Calculated properties

RPBE//rev-vdW-DF2 run on the reaction N2H4* → NH2NH* + H* on Ir(211) precovered with 1.6 acac per nm², 1.82 nm² cell, acac: acetylacetonate (remark: the layer has a lower arrangement that the search missed; the layer rearranges into a lower form than its reference; the search may have missed a lower arrangement of the layer; the clean surface's cell may differ in width) finished: energy of the transition state less that on the clean surface, both relative to the gas = -0.15 eV
r2SCAN+rVV10//rev-vdW-DF2 run on reaction MoO2(acac)2* → MoO2(CH3C(O)CHC(CH2)O)(acac)* + H* on Mo(321) precovered with 7.8 O per nm², 1.67 nm² cell, acac: acetylacetonate (remark: the same calculation in rev-vdW-DF2 missed its lab check on clean surfaces' barriers; the clean surface was searched harder than the layer; it binds differently on the clean surface) finished: energy of the transition state less that on the clean surface, both relative to the gas = 3.65 eV
rev-vdW-DF2 run on reaction SiH3CH3* → CH3* + SiH3* on Ni/Si-terminated NiSi(111) precovered with 1.9 Me-amd per nm², 1.54 nm² cell, Me-amd: N,N'-dimethylacetamidinate (remark: this method missed its lab check on clean surfaces' barriers; the barrier may be too high, as the path starts above the reactants' lowest state; the layer rearranges into a higher form than its reference, and a lower one may exist; the search may have missed a lower arrangement of the layer; the clean surface was searched harder than the layer; only an estimate, as no saddle converged; the clean surface's cell may differ in width; it binds differently on the clean surface) finished: energy of the transition state less that on the clean surface, both relative to the gas = 0.43 eV
RPBE//rev-vdW-DF2 run on reaction Ni(tmeda)Cl2* → NiCl2* + tmeda* on Al/Ni-terminated NiAl(110) precovered with 7.3 CH3 per nm², 1.64 nm² cell, tmeda: tetramethylethylenediamine (remark: the clean surface's value is doubtful; DFT didn't follow the whole path; may be bound too weakly, as this method favours another spin; it binds differently on the clean surface) finished: energy of the transition state less that on the clean surface, both relative to the gas = 1.36 eV
r2SCAN+rVV10//rev-vdW-DF2 run on dissociation of adsorbed SiH2I2 into adsorbed SiHI2 and H on the Ni-covered, Si-terminated NiSi2(111) surface (15.6 Ni nm⁻²), simulation cell of 1.15 nm² in the surface plane (remark: the same calculation in rev-vdW-DF2 missed its lab check on clean surfaces' barriers; it binds differently on the clean surface) finished: energy of the transition state less that on the clean surface, both relative to the gas = -3.22 eV
optB88-vdW//rev-vdW-DF2 run on elementary step H2* → 2 H* on the Si-terminated (110) surface of Mo3Si bearing 8.9 preadsorbed Cl per nm², simulation cell of 1.35 nm² in the surface plane (remark: the same calculation in rev-vdW-DF2 missed its lab check on clean surfaces' barriers; the saddle has no imaginary mode on a rigid slab; the saddle is mainly another motion than the bond's breaking; it binds differently on the clean surface) finished: energy of the transition state less that on the clean surface, both relative to the gas = 0.60 eV
RPBE//rev-vdW-DF2 run on the reaction H2* → 2 H* on Ru(10-15) precovered with 2.4 acac per nm², 1.69 nm² cell, acac: acetylacetonate (remark: the clean surface's cell may differ in width; the top lies below the separated reactants or products) finished: energy of the transition state less that on the clean surface, both relative to the gas = 0.09 eV
rev-vdW-DF2 run on the reaction N2H4* → NH2NH* + H* on Rh(111) precovered with 1.9 (MeCp) per nm², 1.57 nm² cell (remark: this method missed its lab check on clean surfaces' barriers; the clean surface's cell may differ in width) finished: energy of the transition state less that on the clean surface, both relative to the gas = 0.30 eV